## Lu8Te (space group P-62m), r2SCAN structure
r²SCAN+SOC results
ρ₀λ product along a (constant mean free path approximation): 52.1 ×10⁻¹⁶ Ω m²
ρλ along the c axis at constant λ: 10.6 ×10⁻¹⁶ Ω m²
constant-mean-free-path ρλ (harmonic mean over the three principal axes): 22.6 ×10⁻¹⁶ Ω m²

## beta-Si3N4, C–B complex (C_N–B_Si), charge -1, spin 1/2, on the N site with 3 Si at a mean 1.73 Å, about Cs symmetry, nucleus: C with 1 B at 1.64 Å and 2 Si at 1.82 Å, part of the defect and with the most spin
DD-PBE0 on HSE06 geometries results
¹³C Fermi contact term a: 64.8 MHz
b(¹³C) (where A∥ = a + 2b): 66.8 MHz
Voronoi atomic spin population ρ: 0.741 electrons

## monolayer MoS2, etch step F2(g) → 2 F (together on 1 S) (F2 breaking its F-F bond), 1.40 nm² surface cell
r²SCAN+rVV10 results
remark: not checked against measurements; no saddle was found
forward activation energy, relative to the initial state (IS): 0.00 eV

## a single Pt adatom on Pt(111) under 1.5% of biaxial compression
PBEsol results
remark: not checked against measurements
minimum activation energy for surface diffusion by hopping: 0.313 eV

## NbN (space group Fm-3m, cubic), sheared along [11-2] on (111), cell otherwise free to relax
RPBE results
remark: in r2SCAN the structure is unstable, or nearly so, even before it's strained
shear force per unit deformed area at 1.4% shear strain: 1.77 GPa
shear force per unit deformed area at 3.5% shear strain: 4.62 GPa
shear force per unit deformed area at 7% shear strain: 8.62 GPa
shear force per unit deformed area at 8.8% shear strain: 10.2 GPa
shear force per unit deformed area at 9.6% shear strain: 10.6 GPa
shear force per unit deformed area at 10.5% shear strain: 10.7 GPa

## amorphous Si-O-C network in which 9% of the atoms are C and none are H (model stoichiometry Si42C10O64), one Cl2 molecule, TS geometry at one supercell's bottleneck, ringed by 7 Si and 7 O atoms and centred 2.24 Å from the nearest atom of the empty host, with a closest Cl–O contact of 2.63 Å
r²SCAN+rVV10 results
remark: the glass is a bond-switching model; for the intact gas, which may also react with the glass
net AIM charge on the molecule: 0.03 e
guest molecule bond length: 1.973 angstrom
displacement of the most displaced atom of the amorphous host: 0.43 angstrom
strain energy E_strain of the host glass: 0.75 eV

## glassy InGaZnO4, In atom (neighbours O at 2.07, 2.12, 2.15 and 2.28 Å; H at 1.89 Å; nearest metal Ga at 3.14 Å; 1.89 Å from the defect) at interstitial H (charge -1; as H on metal; nearest metals In at 1.9 Å, In at 2.0 Å, Ga at 3.2 Å, Ga at 3.3 Å and Ga at 3.4 Å)
HSE06 ΔSCF on r²SCAN geometries results
remark: not checked against measurements; a learned potential made the glass; usually not the lowest form at this charge; includes a lasting rearrangement of the glass; without the cell's charged background, about 0.2 eV higher per unit of positive charge
In 3d core-level shift (CLS) from the mean In binding energy in the pristine film: 0.24 eV

## monoclinic HfO2 (space group P21/c), interstitial H, in the lowest form on its migration path
PBEsol results
remark: a rival form or path lies close; not checked against measurements
relaxation volume at charge +1, Fermi level at the top of the valence band: -0.6 Å^3
V_rel (q = +1, E_F = CBM): 0.9 Å^3

## pristine Cu(111), surface Cu atom (bonded to 9 Cu, and to C of the adsorbate; 0.1 Å above the adsorbate-free surface's top heavy atom; one of 3 alike) beside reacted ZnEt2 (split into C2H5Zn (on Cu) and C2H5 (on Cu)), at a coverage of 0.67/nm²
PBEsol ΔSCF on r²SCAN+rVV10 geometries results
remark: its lab check passed, but had no case like this; other products may be lower
Cu 2p3/2 core-level binding energy relative to E_F (calibrated against one experimental peak): 932.64 eV
ΔE_B(Cu 2p3/2) relative to the substrate line: -0.17 eV

## HfF4(-111), ligand transfer F* + Hhfac → hfac* + HF, which hands hfac to a top Hf atom (originally bonded to 6 F), 1.78 nm² surface cell
HSE06-D3(BJ)//r²SCAN+rVV10 results
remark: r2SCAN+rVV10 missed its lab check on barriers
E_a from the adsorbed state: 0.73 eV
E_TS − E_separated reactants: -0.20 eV
reverse activation energy from the adsorbed products: 0.72 eV
highest overall barrier between any state and a later state, with the desorption step counted: 0.73 eV

## inward migration of nitrogen at the Al/Ir-terminated (110) surface of IrAl, 2.0 N atoms per nm², from the lowest-energy adsorption site to the lowest-energy subsurface site at depth ≤ 2.15 Å
rev-vdW-DF2 results
remark: not checked against measurements
overall electronic energy barrier (w/o ZPVE): 2.07 eV
ΔE_ZPE (transition state minus initial state): -0.01 eV
attempt frequency at 300 °C: 4.4e+12 s⁻¹

## bare Cu(111) as against amorphous HfO2 with 6.7 × 10¹⁴ OH/cm², initial uptake of MoO2Cl2 after the inhibitor pyridine (100 Pa; a full layer wherever it stays), at 10 Pa precursor
transition-state theory on optB88-vdW//r²SCAN+rVV10 (no better than guessing on published processes) results
remark: r2SCAN+rVV10 missed its lab check on sticking probabilities; first steps on ideal surfaces, not a film's selectivity; one patch of a glass that a learned potential made; the limits are for a further step that takes 1 s or no time; this approach missed its lab check on selectivity
lower bound on the orders of magnitude by which uptake is faster on Cu(111) than on HfO2 at 250 °C: -5.7
lower bound on the orders of magnitude by which uptake is faster on Cu(111) than on HfO2 at 400 °C: -8.2
lower bound on the orders of magnitude by which uptake is faster on Cu(111) than on HfO2 at 550 °C: -9.6
upper limit of log10 of the uptake rate on Cu(111) over that on HfO2 at 250 °C: 0.0
upper limit of log10 of the uptake rate on Cu(111) over that on HfO2 at 400 °C: -0.1
upper limit of log10 of the uptake rate on Cu(111) over that on HfO2 at 550 °C: -0.3

## a single Mo adatom on W(110) with Ni in a quarter of its top layer
transition-state theory on r²SCAN+rVV10 results
remark: not checked against measurements; the added element's arrangement is assumed
jump rate per path along the easiest diffusion direction at 25 °C: 9e-10 s⁻¹
jump rate per path along the easiest diffusion direction at 100 °C: 2e-05 s⁻¹
jump rate per path along the easiest diffusion direction at 250 °C: 1.7 s⁻¹
jump rate per path along the easiest diffusion direction at 400 °C: 940 s⁻¹

## the gas-phase reaction Sn(NMe2)2 → SnH(NMe2) + MeN=CH2
CCSD(T)//PBE0-D3(BJ) results
remark: not checked against measurements
single-step enthalpy barrier at 298 K: 141.9 kJ/mol

## GaN, Fe at an interstitial site, charge +3, spin 5/2, about C3v symmetry, nucleus: N with 1 Fe at 1.94 Å and 4 Ga at 2.05 to 2.15 Å, 1.94 Å from the atom with the most spin, mean of 3 alike
DD-PBE0 on HSE06 geometries results
isotropic part of the nitrogen-14 hyperfine tensor: 5.25 MHz
b(¹⁴N) in A∥ = a + 2b: -0.26 MHz
quadrupolar coupling constant C_Q for nitrogen-14: 0.24 MHz
Voronoi atomic spin population ρ: 0.252 electrons

## near-interfacial V_O in an amorphous Al2O3/InGaZn4O7 bilayer, both layers amorphous, 1.0 Å from interface 1 in a-InGaZn4O7, coordinated by 1 Al, 2 Ga and 1 Zn
HISS results
remark: one site in one model; one charge is only metastable; the glass itself may hold the carrier; not converged with the cell's size; a lower structure may be missing; the same calculation in HSE06 missed its lab check
+2/+1 trap level above the valence band edge of amorphous InGaZn4O7: 3.76 eV